DFT results

HSE06 run on IGZO (P2/m), Cr-for-Ga substitution (CrGa), Ga and Zn ordered in rows, charge 0, spin 3/2, about Cs symmetry, nucleus: Ga with 5 O at 1.90 to 2.14 Å, 3.06 Å from the atom with the most spin (remark: the isotropic part lacks core polarization) finished: smallest-magnitude principal value of the ⁶⁹Ga hyperfine tensor = 26.4 MHz, ⁶⁹Ga A-tensor eigenvalue of intermediate magnitude = 26.5 MHz, largest-magnitude principal value of the ⁶⁹Ga hyperfine tensor = 29.9 MHz
PBEsol with a finer k-mesh on r2SCAN+rVV10 geometries run on Pt(111)/wz-Al0.67Sc0.33N(0001)/Pt(111) heterostructure under short-circuit conditions, 8 cation planes thick, ordered alloy with zigzag chains of the rarer cation, fcc Pt strained to fit the film, single domain, with 1 N added for each outermost cation at its top interface, polarized away from the top interface (remark: not checked against measurements; an interface reacted; includes any change in the interface's reconstruction) finished: nitridation energy of the stoichiometric interface (relative to N2 at 0 K, uncorrected) = 1.31 eV per N added
LDA run on antipolar orthorhombic (Pbca) ZrO2 with Y on 12.5% of the cation sites and compensating vacancies on 3.12% of the O sites, with the dopants filling adjacent cation planes in turn, normal to the polar phase's b axis, Zr28Y4O62 supercell, zero stress finished: shortest edge length of the pseudo-cubic unit cell = 5.044 angstrom, length of the middle pseudocubic axis = 5.077 angstrom, longest pseudocubic lattice constant = 5.198 angstrom
HSE06 on r2SCAN geometries run on indium(III) arsenide (P63mc), embedded four-layer slab with cubic stacking on (0001), both boundaries taken together (remark: not checked against measurements) finished: fault energy per unit area = -53.7 mJ/m²
r2SCAN+rVV10 run on a-SiO2 terminated by OH at an areal density of 4.1 nm⁻², gain peak (mostly the bend of OH bonded to Si) in the infrared difference spectrum (after less before, reacting groups only, field normal to the surface, 20 cm-1 line width) of the step O-H* + Si(nPr)(OMe)3 → O-Si(nPr)(OMe)2* + MeOH, slab model with a cell area of 1.5 nm² (remark: such values missed their lab check in r2SCAN+rVV10; one small patch, and a learned potential made the glass; the product may have lower forms) finished: ω_harm = 1064 cm^-1
transition-state theory on r2SCAN+rVV10 run on amorphous Al2O3 with 7.2 OH per nm², reaction O-H* + MoO2Cl2 → O-MoO2Cl* + HCl at a full inhibitor layer of (dimethylamino)trimethylsilane (bound by SiMe3(NMe2) + H* → SiC3H9* + C2H7N; 2.7 per nm²), less one molecule per cell,, 1.11 nm² cell, gas at 10 Pa (remark: not checked against measurements; one patch of a glass that a learned potential made; the slab has a lower form; with estimated vibrations) finished: Arrhenius activation energy of the surface reaction starting from the adsorbed state at 400 °C = 0.72 eV, log₁₀ of the Arrhenius prefactor for the surface reaction starting from the adsorbed state, in s⁻¹, at 400 °C = 13.2, log10 of the first-order rate constant for reaction of the adsorbed species, in s⁻¹, at 400 °C = 7.8, base-10 logarithm of the reverse rate coefficient in s⁻¹ at 400 °C = 10.6, log10 of the fraction of impinging molecules that react at 400 °C = 0.0
PBEsol on r2SCAN geometries run on titanium (P63/mmc), Si in an interstitial position (Si_i) (remark: not checked against measurements) finished: solution energy of Si relative to bulk Si = 0.67 eV
scalar-relativistic r2SCAN run on an isolated pair of neutral Be and Ar atoms, lowest electronic state found finished: HOMO eigenvalue at an interatomic distance of 0.7 Å = -2.49 eV, HOMO eigenvalue at an interatomic distance of 0.8 Å = -3.78 eV, HOMO eigenvalue at an interatomic distance of 0.9 Å = -3.84 eV, HOMO eigenvalue at an interatomic distance of 1 Å = -3.82 eV, HOMO eigenvalue at an interatomic distance of 1.1 Å = -3.78 eV, HOMO eigenvalue at an interatomic distance of 1.2 Å = -3.75 eV
rev-vdW-DF2//r2SCAN+rVV10 run on previously adsorbate-free (100) face of MgO loaded with 11.4 HCl per square nanometer, reaction HCl(g) → HCl(surface, split or whole), in-plane supercell area: 1.41 nm2 (remark: not checked against measurements; a rebuilt layer, which a real surface needn't reach) finished: avg. reaction energy, zero to current coverage = -1.08 eV, mean energy change of the reaction on going from 8.5 nm⁻² to this coverage = -0.89 eV
B2GP-PLYP-D3(BJ)//ωB97X-D3(BJ) run on electron-impact dissociative attachment of RhOCl gas forming RhO and Cl⁻ (remark: not checked against measurements) finished: thermochemical threshold Eth(0 K) = -0.25 eV
rev-vdW-DF2 run on an adlayer of NH2 on Ni(111), 0.85 nm² cell (remark: at best metastable in rev-vdW-DF2) finished: φ (coverage 14.2 nm⁻²) = 3.61 eV, mean net charge per adsorbate from Bader analysis, coverage 14.2 per nm² = -0.36 e
detailed balance with unit sticking on RPBE//rev-vdW-DF2 run on AlH2(N(CH3)2) adsorbed on Al/Co-terminated CoAl(110) (remark: the same calculation in rev-vdW-DF2 missed its lab check on binding energies) finished: log10 k_des (s⁻¹) at 200 °C = -13.6, log10 k_des (s⁻¹) at 300 °C = -8.5, log10 k_des (s⁻¹) at 400 °C = -4.9
r2SCAN+rVV10//rev-vdW-DF2 run on the reaction Al(CH3CH(CH2)CH3)F2* → AlF2* + CH3CH(CH2)CH3* on Al/Ir-terminated IrAl(110) (remark: the same calculation in rev-vdW-DF2 missed its lab check; an earlier saddle may be higher; no saddle was found on the path) finished: proposed-path barrier height above the adsorbed initial state = 0.17 eV, top of the proposed energy profile, with the gas-phase reactant as the zero of energy = -2.32 eV
PBEsol ΔSCF on r2SCAN+rVV10 geometries run on clean Cu(111), C atom (bonded to 3 H and C) of intact adsorbed MeCHO, adsorption density 1.14 nm⁻² (remark: not checked against measurements; the hole is probably overscreened in this small cell; a charge-transfer final state, so the main line may lie higher) finished: core-level C 1s binding-energy shift (relative to C bonded to 3 H and C in gaseous MeCHO, after adding the adsorbate-free surface's work function) = -0.63 eV
r2SCAN-D4//PBE0-D3(BJ) run on the gas-phase reaction [Ge(OiPr)2]2 → 2 Ge(OiPr)2 (remark: not checked against measurements) finished: enthalpy change of dissociation at 298 K = 100.6 kJ/mol
transition-state theory on ωB97M-V//r2SCAN+rVV10 run on amorphous Si2N2O slab bearing NH2 (1.7 nm⁻²), OH (3.4 nm⁻²) and NH (3.4 nm⁻²), PCl3 adsorbed, 1.18 nm² periodic slab model (remark: not checked against measurements; one patch of a glass that a learned potential made; the slab has a lower form) finished: Arrhenius E_des for intact molecular desorption at 250 °C = 0.46 eV, log10 k_des (k_des in s⁻¹) for desorption of the intact molecule at 150 °C = 10.6, log10 k_des (k_des in s⁻¹) for desorption of the intact molecule at 250 °C = 11.7, log10 k_des (k_des in s⁻¹) for desorption of the intact molecule at 350 °C = 12.4, log10 k_des (k_des in s⁻¹) for desorption of the intact molecule at 450 °C = 12.8